beta-Al2TiO5 (Cmcm) / LDA / cell volume per atom: 9.9 Å³ per atom
TiPtCuAl3 (Amm2) / MACE-MPA-0 (machine-learned potential) / G_VRH: 54.41 GPa / polycrystalline Young's modulus (Hill): 143.9 GPa / ν_VRH: 0.323